Simulation summary

| formula | space group | case | theory | density of states within about 0.2 eV of the Fermi level [states/eV per atom] | energy relative to the unstrained cell [meV/atom] | shear stress [GPa] |
|---|---|---|---|---|---|---|
| Co4PtAl5 | P4/mmm | applied [110]–[001] shear of +2.25% | DFT (PBEsol) | 0.348 | 2.362 | 2.834 |